## vacuum-separated HfO₂ (001) slab containing 6 cation layers and constructed from the monoclinic structure (space group P21/c), with 1 HF taken up on each face per 26 Å² cell
r²SCAN+rVV10 results
remark: not checked against measurements
surface energy (mean of both faces, relative to the crystal and free HF at 0 K): 0.35 J/m2
energy relative to the bulk monoclinic (P21/c) phase and free HF at 0 K: 97.5 meV per cation
energy change from the bare film (per HF taken up, negative if favorable): -2.761 eV

## isolated slab with 6 metal-atom layers built from bulk ferroelectric Pca21 ZrO₂ in the (001) orientation, polar axis c, with 1 × (F⁻ added on the positive face and H⁺ added on the negative face) per 27 Å² cell
r²SCAN on r²SCAN+rVV10 geometries results
remark: not checked against measurements
surface energy (mean of both faces, relative to the crystal and free HF at 0 K): 1.13 J/m2
energy relative to the bulk monoclinic (P21/c) phase and free HF at 0 K: 363.5 meV per cation
energy of the crystal that it was cut from relative to the bulk monoclinic (P21/c) phase: 50.0 meV per cation

## vacuum-separated Hf₀.₅Zr₀.₅O₂ (111) slab containing 3 cation layers and constructed from the monoclinic structure (space group P21/c), Hf and Zr in alternate planes, with 4 H2O taken up on each face per 49 Å² cell
r²SCAN on r²SCAN+rVV10 geometries results
remark: the same calculation in r2SCAN+rVV10 missed its lab check
surface energy (mean of both faces, relative to the crystal and free H2O at 0 K): -0.20 J/m2
energy change from the bare film (per H2O taken up, negative if favorable): -1.216 eV